V<sub>6</sub>OsGe (Pm-3, no. 200) / DFT-PBE / formation energy -0.32 eV per atom